{"compound": "hexagonal Co₄RhNi", "space_group": "P6̄m2", "method": "DFT (PBEsol)", "net spin moment [μB/atom]": 1.31}
{"compound": "hexagonal MnNi₅", "space_group": "P6̄2m", "method": "HSE12s", "net spin moment [μB/atom]": 1.62}
{"compound": "orthorhombic CrAgNi₂", "space_group": "F222", "method": "SOGGA11", "net spin moment [μB/atom]": 0.00}
{"compound": "trigonal CaMn₂Sb₂", "space_group": "P3̄m1", "system": "(0001) biaxial strain, ε = +3%", "method": "DFT (r2SCAN)", "remark": "not the ground state", "net spin moment [μB/atom]": 1.78}
{"compound": "orthorhombic Nb₂WVSe₈", "space_group": "Cmmm", "method": "r2SCAN+rVV10", "net spin moment [μB/atom]": 0.13}
{"compound": "orthorhombic MnFe₂Ge₃", "space_group": "Cmmm", "method": "r2SCAN+rVV10", "net spin moment [μB/atom]": 1.05}
{"compound": "orthorhombic CdMnSSe", "space_group": "Pmm2", "method": "hybrid DFT (HSE06)", "net spin moment [μB/atom]": 1.25}
{"compound": "trigonal WMoCo₈Al₂", "space_group": "P3m1", "method": "hybrid DFT (HSE06)", "net spin moment [μB/atom]": 1.40}
{"compound": "VSe", "space_group": "P63/mmc", "system": "+1.6% uniaxial strain along [1-100]", "method": "hybrid DFT (HSE06)", "remark": "not the ground state", "net spin moment [μB/atom]": 1.50}
{"compound": "rhombohedral RuAgF₆", "space_group": "R3̄", "method": "PBEsol0", "net spin moment [μB/atom]": 0.38}
{"compound": "hexagonal LaFe₂Ga", "space_group": "P6₃/mmc", "system": "ferromagnetic order", "method": "optB88-vdW", "net spin moment [μB/atom]": 0.45}
{"compound": "orthorhombic Co₄Al₃Ge", "space_group": "Pmmm", "system": "[001] axis strained uniaxially by -2%", "method": "WC", "net spin moment [μB/atom]": 0.00}
{"compound": "orthorhombic TiHf₂TaO₈", "space_group": "C222", "method": "r2SCAN+D3(BJ)", "remark": "not the ground state", "net spin moment [μB/atom]": 0.08}
{"compound": "monoclinic C₂₆H₁₂Br₄FeO₂S₁₂", "space_group": "C2/c", "system": "(001) biaxial strain, ε = +1%", "method": "HSE06+D3(BJ)", "net spin moment [μB/atom]": 0.07}
{"compound": "tetragonal LuPt₂Ni", "space_group": "P4/mmm", "method": "PBEsol+SOC", "net spin moment [μB/atom]": 0.09}
{"compound": "monoclinic K₄TiVF₁₀", "space_group": "C2/m", "method": "N12", "net spin moment [μB/atom]": 0.19}
{"compound": "orthorhombic NiCo₃B₂", "space_group": "Fmm2", "method": "DFT (LDA)", "net spin moment [μB/atom]": 0.33}
{"compound": "tetragonal Cu₂RhCo₄Ni", "space_group": "P4/mmm", "method": "LDA (VWN)", "net spin moment [μB/atom]": 1.00}
{"compound": "orthorhombic VO₂", "space_group": "Pbcn", "method": "hybrid DFT (HSE06)", "net spin moment [μB/atom]": 0.33}
{"compound": "MnO4", "space_group": "P2/m", "system": "spins ferromagnetic", "method": "rev-vdW-DF2+SOC", "net spin moment [μB/atom]": 0.20}
{"compound": "monoclinic MnAu₆Ag₂", "space_group": "C2/m", "method": "DFT (PBEsol)", "net spin moment [μB/atom]": 0.47}
{"compound": "rhombohedral Mg₂GdPt₉", "space_group": "R3̄m", "system": "same cell size and shape as Mg₂GdNi₉", "method": "DFT (PBEsol)", "remark": "doubtful", "net spin moment [μB/atom]": 0.58}
{"compound": "Sr3RuFe2O9", "space_group": "P-3m1", "method": "hybrid DFT (HSE06)", "net spin moment [μB/atom]": 0.80}
{"compound": "trigonal Cs₂LiVI₆", "space_group": "P3̄m1", "method": "MS0", "net spin moment [μB/atom]": 0.20}